First-principles data

crystal, symmetry, theory, remark, electron band mass [m₀]
GaAl₃As₂PSb, Pm, LDA, doubtful: the gap is so narrow that the bands may be inverted, 0.08
SrMg4S3O2, Cm, GGA-PBEsol, -, 0.28
NaSbTe₂, R3m, OFR2, -, 0.16
SrBePH, P3m1, r²SCAN, -, 0.59
CsNaSe, P42/mmc, HSE, -, 0.32
lithium indium aluminum selenide (Li₂InAlSe₄), I4̄, r²SCAN, -, 0.30
Ca₂AsP₃N₈, P1, r²SCAN, -, 0.95
CsRbSrSe₂O₈, R3m, WC, -, 0.53
lead cadmium zinc selenide (PbCd₃Zn₂Se₆), Cm, r²SCAN, -, 0.29
Zn₃SiGe₂P₆, C2, r²SCAN, -, 0.19
strontium magnesium beryllium nitride (SrMgBeN₂), I4mm, SCAN+rVV10, -, 0.21
In₂GaP₂As, Cm, r²SCAN, -, 0.07
B₃N₂P, I4̄m2, GGA-PBEsol, -, 0.41
Tl₂BiOF₅, I4mm, TASK, doubtful, 5.75
Sc₂O₂BrI, P4mm, rev-vdW-DF2, doubtful, 3.68
barium strontium molybdenum oxide (BaSrMo₂O₈), I4̄m2, r²SCAN, -, 1.17